Computed values

| formula | space group | system | observed | theory | remark | result |
|---|---|---|---|---|---|---|
| HfSnPtTe6 | P3m1 | - | - | DFT (LDA) | - | DOS near E_F (about ±0.2 eV) 0.350 states/eV per atom |
| Mn2N | No. 58 | +1% biaxial strain in the (001) plane | unstrained Mn2N (orthorhombic, Pbcn): ordered moment 1.6 μB (for Mn, 120 K) | MS0 | - | DOS near E_F (about ±0.2 eV) 0.452 states/eV per atom; spin polarisation near the Fermi level -1.46 %; largest local spin magnetic moment μ_spin 2.493 μ_B; elastic strain energy 1.388 meV atom⁻¹; mean in-plane stress (negative in compression) 4.189 GPa |
| Al5Rh2Ti | No. 8 | -1.6% uniaxial strain along [001] | - | DFT-HSE06 | - | DOS near E_F (about ±0.2 eV) 0.383 states/eV per atom |
| SnIr6Hf | No. 123 | - | - | vdW-DF2 | - | DOS near E_F (about ±0.2 eV) 0.753 states/eV per atom |
| CuPdCo4 | No. 8 | - | - | DFT-PBEsol | - | DOS near E_F (about ±0.2 eV) 1.006 states/eV per atom; spin polarisation near the Fermi level -70.03 %; largest local spin magnetic moment μ_spin 1.754 μ_B |
| ZnRuY2C | No. 123 | +2% biaxial strain in the (100) plane, other dimensions held | - | optPBE-vdW | - | DOS near E_F (about ±0.2 eV) 0.345 states/eV per atom; elastic strain energy 14.82 meV atom⁻¹; mean in-plane stress (negative in compression) 5.912 GPa |
| Ni3Pt2Mo3Mn2 | No. 123 | +2% biaxial strain in the (110) plane, other dimensions held | - | DFT-PBEsol | - | DOS near E_F (about ±0.2 eV) 0.860 states/eV per atom; spin polarisation near the Fermi level -6.11 %; elastic strain energy 15.35 meV atom⁻¹; mean in-plane stress (negative in compression) 8.809 GPa |
| PbMg4P2Sb2 | No. 123 | on the lattice of Mg4PbP2As2 | - | DFT-PBEsol | doubtful: the average over energy may be far from the value at the Fermi level itself, and can even change the other way | DOS near E_F (about ±0.2 eV) 0.537 states/eV per atom |
| Ti2Nb3Cu5 | P4/mmm | - | - | DFT-HSE06 | - | DOS near E_F (about ±0.2 eV) 0.781 states/eV per atom |
| Co5Ge3 | Cmmm | - | - | v2-sregTM | - | DOS near E_F (about ±0.2 eV) 0.471 states/eV per atom; spin polarisation near the Fermi level 9.04 %; largest local spin magnetic moment μ_spin 0.738 μ_B |
| CuLi8 | No. 139 | - | - | BEEF-vdW | - | DOS near E_F (about ±0.2 eV) 0.465 states/eV per atom |
| Co6PtPd | P4/mmm | +2.4% uniaxial strain along [110] | - | PBEsol+SOC | - | DOS near E_F (about ±0.2 eV) 1.159 states/eV per atom; largest local spin magnetic moment μ_spin 1.780 μ_B; maximum on-site orbital magnetic moment (absolute value) 0.085 μ_B |